{"formula": "BaAu2Bi2", "sg": "P21/m", "xc": "r²SCAN+rVV10", "bulk modulus [GPa]": 64}